First-principles data

LAK on r²SCAN geometries predicts that an O atom (bonded to 2 In and 1 Zn at 1.92 to 2.06 Å) in amorphous indium-zinc oxide (2:1 In:Zn) (quenched structure 4, no defects) (remark: such values missed their lab check; a learned potential made the glass) has a quadrupole coupling C_Q of ¹⁷O of 4.21 MHz. r²SCAN with semicore states predicts that an O atom (bonded to 1 In and 2 Ga at 1.87 to 2.10 Å) in amorphous 1:4:1 indium-gallium-zinc oxide (quenched structure 8, no defects) (remark: such values missed their lab check; a learned potential made the glass) has a quadrupole coupling C_Q of ¹⁷O of 3.29 MHz. HSE06 on r²SCAN geometries gives an O atom (bonded to 4 Zn; 4.00 Å from the defect) at interstitial H (charge +1; as a hydroxyl; nearest metals Zn at 2.3 Å, Zn at 2.4 Å, In at 2.7 Å, Zn at 2.9 Å and Zn at 3.2 Å) in amorphous indium-zinc oxide (1:3 In:Zn) (remark: such values missed their lab check; a learned potential made the glass; includes a lasting rearrangement of the glass) a quadrupole coupling C_Q of ¹⁷O of -1.82 MHz. HSE06 on r²SCAN geometries gives an O atom (bonded to 1 In, 1 Ga and 2 Zn; 3.78 Å from the defect) at an O vacancy (charge +2; the missing O was bonded to 1 In and 2 Ga; nearest metals Ga at 2.0 Å, In at 2.1 Å, In at 2.8 Å, Ga at 3.0 Å and Ga at 3.1 Å) in melt-quenched amorphous InGaZnO₄ (quench rate 270 K/ps) (remark: such values missed their lab check; a learned potential made the glass) a quadrupole coupling C_Q of ¹⁷O of -1.12 MHz. r²SCAN gives an O atom (bonded to 3 In and 1 Zn; 3.31 Å from the defect) at interstitial H (charge -1; as H on metal; nearest metals In at 1.9 Å, In at 2.2 Å, In at 2.7 Å, In at 2.8 Å and Ga at 2.9 Å) in amorphous In-Ga-Zn oxide (In:Ga:Zn = 3:2:1) (remark: such values missed their lab check; a learned potential made the glass; usually not the lowest form at this charge) a quadrupole coupling C_Q of ¹⁷O of -1.89 MHz and a field-gradient asymmetry η of 0.84. LAK on r²SCAN geometries gives an O atom (bonded to 4 Zn; 2.77 Å from the defect) at an O vacancy (charge 0; the missing O was bonded to 1 Ga and 3 Zn; nearest metals Ga at 1.6 Å, Zn at 1.7 Å, Zn at 1.8 Å, Zn at 2.7 Å and Zn at 3.0 Å) in amorphous 1:3:6 indium-gallium-zinc oxide (remark: such values missed their lab check; a learned potential made the glass) a quadrupole coupling C_Q of ¹⁷O of -2.81 MHz. HSE06 on r²SCAN geometries predicts that an O atom (bonded to 2 In and 1 Ga; 2.84 Å from the defect) at an O vacancy holding two H (charge +2; as one H on metal and a hydroxyl; the missing O was bonded to 2 Ga and 1 Zn; nearest metals Ga at 1.8 Å, Zn at 1.9 Å, Ga at 2.8 Å, Ga at 3.2 Å and In at 3.5 Å) in amorphous 10:1:1 indium-gallium-zinc oxide (remark: such values missed their lab check; a learned potential made the glass) has a quadrupole coupling C_Q of ¹⁷O of 5.12 MHz. LAK on r²SCAN geometries predicts that an O atom (bonded to 1 In and 2 Ga at 1.83 to 2.10 Å) in amorphous 2:3:1 indium-gallium-zinc oxide (quenched structure 3, no defects) (remark: such values missed their lab check; a learned potential made the glass) has a quadrupole coupling C_Q of ¹⁷O of 4.42 MHz. HSE06 on r²SCAN geometries predicts that an O atom (bonded to 3 In; 2.88 Å from the defect) at an O vacancy holding one H (charge -1; as H on metal; the missing O was bonded to 2 In and 1 Ga; nearest metals Ga at 1.8 Å, In at 2.0 Å, In at 2.4 Å, In at 3.4 Å and In at 3.5 Å) in amorphous indium-gallium oxide (2:1 In:Ga) (remark: such values missed their lab check; a learned potential made the glass; it may ionize in a larger cell; metals trap two of the electrons, and in HSE06 such forms are almost never as stable as charge +1; includes a lasting rearrangement of the glass) has a quadrupole coupling C_Q of ¹⁷O of 5.19 MHz. LAK on r²SCAN geometries predicts that an O atom (of a hydroxyl; neighbours Ga at 1.85 Å (which has 4 O), In at 2.25 Å (4 O); H at 0.973 Å; 0.97 Å from the defect) at interstitial H (charge -1; as a hydroxyl; nearest metals Ga at 2.5 Å, Ga at 2.6 Å, In at 2.7 Å, In at 3.2 Å and Ga at 3.2 Å) in amorphous indium-gallium oxide (1:2 In:Ga) (remark: such values missed their lab check; a learned potential made the glass; metals trap two of the electrons, and in HSE06 such forms are almost never as stable as charge +1) has a quadrupole coupling C_Q of ¹⁷O of -6.55 MHz and a field-gradient asymmetry η of 0.77. r²SCAN with semicore states predicts that an O atom (bonded to 4 In at 2.12 to 2.24 Å) in amorphous In-Ga-Zn oxide (In:Ga:Zn = 2:1:1) (defect-free, quenched sample 8) (remark: such values missed their lab check; a learned potential made the glass) has a quadrupole coupling C_Q of ¹⁷O of -2.35 MHz. r²SCAN with semicore states predicts that an O atom (bonded to 1 In and 2 Zn at 1.94 to 2.06 Å) in amorphous indium-zinc oxide (1:5 In:Zn) (quenched structure 6, no defects) (remark: such values missed their lab check; a learned potential made the glass) has a quadrupole coupling C_Q of ¹⁷O of 2.59 MHz. LAK on r²SCAN geometries gives an O atom (bonded to 2 In and 2 Zn at 2.04 to 2.19 Å) in amorphous indium-zinc oxide (1:2 In:Zn) (quenched structure 4, no defects) (remark: such values missed their lab check; a learned potential made the glass) a quadrupole coupling C_Q of ¹⁷O of 2.98 MHz. LAK on r²SCAN geometries gives an O atom (bonded to 3 Ga; 2.96 Å from the defect) at an O vacancy holding one H (charge +1; as H on metal; the missing O was bonded to 2 Ga and 1 Zn; nearest metals Ga at 1.6 Å, Zn at 2.3 Å, Ga at 2.8 Å, Ga at 2.8 Å and Ga at 3.2 Å) in amorphous gallium-zinc oxide (5:1 Ga:Zn) (remark: such values missed their lab check; a learned potential made the glass) a quadrupole coupling C_Q of ¹⁷O of 5.11 MHz. LAK on r²SCAN geometries predicts that an O atom (bonded to 4 Zn at 1.94 to 1.96 Å) in amorphous gallium-zinc oxide (1:5 Ga:Zn) (quenched structure 6, no defects) (remark: such values missed their lab check; a learned potential made the glass) has a quadrupole coupling C_Q of ¹⁷O of -1.71 MHz. r²SCAN predicts that an O atom (bonded to 3 In and 1 Ga; 3.21 Å from the defect) at an O vacancy holding one H (charge +1; as H on metal; the missing O was bonded to 3 Ga; nearest metals Ga at 1.7 Å, Ga at 2.0 Å, Ga at 2.3 Å, Ga at 3.3 Å and In at 3.5 Å) in amorphous indium-gallium oxide (1:1 In:Ga) (remark: such values missed their lab check; a learned potential made the glass) has a quadrupole coupling C_Q of ¹⁷O of -2.05 MHz and a field-gradient asymmetry η of 0.79. HSE06 on r²SCAN geometries gives an O atom (bonded to 1 In and 2 Ga; 3.68 Å from the defect) at an O vacancy (charge 0; the missing O was bonded to 3 Ga; nearest metals Ga at 1.9 Å, Ga at 2.2 Å, Ga at 2.4 Å, Ga at 2.6 Å and Ga at 3.9 Å) in amorphous indium-gallium oxide (1:5 In:Ga) (remark: such values missed their lab check; a learned potential made the glass) a quadrupole coupling C_Q of ¹⁷O of -4.21 MHz. LAK on r²SCAN geometries gives an O atom (bonded to 1 In, 1 Ga and 2 Zn; 3.81 Å from the defect) at an O vacancy holding two H (charge +2; as one H on metal and a hydroxyl; the missing O was bonded to 2 Ga and 2 Zn; nearest metals Zn at 1.5 Å, Ga at 1.9 Å, Zn at 2.2 Å, Ga at 2.3 Å and Ga at 3.3 Å) in amorphous 1:3:2 indium-gallium-zinc oxide (remark: such values missed their lab check; a learned potential made the glass) a quadrupole coupling C_Q of ¹⁷O of 2.58 MHz. LAK on r²SCAN geometries gives an O atom (bonded to 1 In and 2 Ga; 2.78 Å from the defect) at an O vacancy holding one H (charge +1; as H on metal; the missing O was bonded to 2 Ga and 1 Zn; nearest metals Ga at 1.7 Å, Zn at 2.1 Å, Ga at 2.8 Å, Zn at 2.9 Å and In at 3.4 Å) in amorphous 2:1:2 indium-gallium-zinc oxide (remark: such values missed their lab check; a learned potential made the glass; includes a lasting rearrangement of the glass) a quadrupole coupling C_Q of ¹⁷O of 5.60 MHz. HSE06 on r²SCAN geometries gives an O atom (bonded to 2 Ga and 1 Zn; 3.40 Å from the defect) at interstitial H (charge +1; as a hydroxyl; nearest metals Ga at 2.3 Å, Ga at 2.5 Å, Ga at 2.5 Å, Ga at 2.7 Å and Zn at 2.8 Å) in amorphous gallium-zinc oxide (2:1 Ga:Zn) (remark: such values missed their lab check; a learned potential made the glass; includes a lasting rearrangement of the glass) a quadrupole coupling C_Q of ¹⁷O of 5.43 MHz. LAK on r²SCAN geometries gives an O atom (bonded to 4 In at 2.10 to 2.48 Å) in amorphous In2O3 (defect-free, quenched sample 5) (remark: such values missed their lab check; a learned potential made the glass) a quadrupole coupling C_Q of ¹⁷O of -2.76 MHz. r²SCAN predicts that an O atom (bonded to 3 Ga; 1.76 Å from the defect) at an O vacancy (charge +2; the missing O was bonded to 3 Ga; nearest metals Ga at 1.8 Å, Ga at 2.5 Å, Ga at 2.5 Å, Ga at 2.5 Å and Ga at 3.1 Å) in amorphous Ga₂O₃ (remark: such values missed their lab check; a learned potential made the glass; includes a lasting rearrangement of the glass) has a quadrupole coupling C_Q of ¹⁷O of 6.20 MHz and a field-gradient asymmetry η of 0.35. HSE06 on r²SCAN geometries gives an O atom (bonded to 2 In, 1 Ga and 1 Zn; 3.03 Å from the defect) at interstitial H (charge -1; as a hydroxyl; nearest metals Ga at 2.5 Å, Ga at 2.5 Å, Ga at 2.8 Å, In at 2.8 Å and In at 3.0 Å) in amorphous In-Ga-Zn oxide (In:Ga:Zn = 1:2:1) (remark: such values missed their lab check; a learned potential made the glass; it may ionize in a larger cell; metals trap two of the electrons, and in HSE06 such forms are almost never as stable as charge +1; includes a lasting rearrangement of the glass) a quadrupole coupling C_Q of ¹⁷O of -1.86 MHz. r²SCAN gives an O atom (bonded to 4 In; 3.80 Å from the defect) at interstitial H (charge -1; as a hydroxyl; nearest metals In at 2.6 Å, In at 2.6 Å, In at 2.7 Å, In at 2.7 Å and In at 3.1 Å) in amorphous indium-gallium oxide (3:1 In:Ga) (remark: such values missed their lab check; a learned potential made the glass; metals trap two of the electrons, and in HSE06 such forms are almost never as stable as charge +1; includes a lasting rearrangement of the glass) a quadrupole coupling C_Q of ¹⁷O of -1.76 MHz and a field-gradient asymmetry η of 0.08. r²SCAN gives an O atom (bonded to 1 In, 2 Ga and 1 Zn; 3.56 Å from the defect) at an O vacancy (charge +2; the missing O was bonded to 1 In, 1 Ga and 2 Zn; nearest metals Zn at 2.1 Å, Zn at 2.3 Å, In at 2.4 Å, Ga at 2.4 Å and Zn at 3.3 Å) in amorphous 2:1:3 indium-gallium-zinc oxide (remark: such values missed their lab check; a learned potential made the glass) a quadrupole coupling C_Q of ¹⁷O of 2.25 MHz and a field-gradient asymmetry η of 0.64.